Computed values

- V3Nb7 (C2/m): HISS calculated band gap 0.00 eV
- iridium nickel tin carbide Ir2Ni4Sn2C (#123): PBEsol calculated band gap 0.00 eV
- CdLaPSe (#166), using the LaCdPS cell parameters: TASK calculated band gap 0.98 eV
- SNF3 (Pnma): DD-PBE0 calculated band gap 9.63 eV
- intermetallic TiW2Mn (#129), (001) plane strained biaxially by +2.4%, remaining dimensions unchanged: PBEsol calculated band gap 0.00 eV
- Cu3AsTe4 (I-42m), on the lattice of Cu3SbTe4: HSE06 calculated band gap 0.00 eV
- strontium iron chromium selenide Sr2FeCrSe6 (#225), 4 GPa: LAK calculated band gap 0.00 eV
- C8H7NO2 (#4), 1 GPa: AK13 calculated band gap 3.01 eV
- Zn3Hg3Se4Te2 (#156), ε_[0001] = -1.5%, uniaxial: HSE06 calculated band gap 0.60 eV
- Cd2Cu2SSe3 (#65): PBEsol+DMFT calculated band gap 0.00 eV
- intermetallic FePb (#191), parallel spin configuration: r2SCAN calculated band gap 0.00 eV
- Sn4S6TeSe (#6), using the W4S6TeSe cell parameters: HSE06+D3(BJ) calculated band gap 0.00 eV
- Hf3V2C2N3 (R3m): HSE06 calculated band gap 0.00 eV
- intermetallic Y4PtAl3 (#25), (010) plane strained biaxially by -4.5%, remaining dimensions unchanged: TM calculated band gap 0.00 eV
- barium ruthenium nitride BaRuN3 (#63), using the CaRuN3 cell parameters: HSE06 calculated band gap 0.00 eV
- Hg3ZnS2Se2 (Cmm2), -2% uniaxial strain along [100]: HSE06 calculated band gap 0.61 eV
- magnesium aluminum nitride MgAl2N (#194): AM05 calculated band gap 0.00 eV
- Hf2VS6 (R-3), at 3 GPa: LDA calculated band gap 0.00 eV
- intermetallic Y2TaNbSn2 (#115), shear strain of +1.5% between the [110] and [001] directions: HISS calculated band gap 0.00 eV
- FeAg2GeSe4 (#31): HSE06 (remark: not the ground state) calculated band gap 1.13 eV
- NaBrF6 (#166): HSE06 calculated band gap 4.89 eV
- cesium gold mercury sulfide CsAuHgS2 (#67): DD-RSH-CAM calculated band gap 2.98 eV
- ScGe2BiSe5 (#160): HSE03 calculated band gap 0.25 eV
- B3AsSb2 (#8): HSE06 calculated band gap 0.00 eV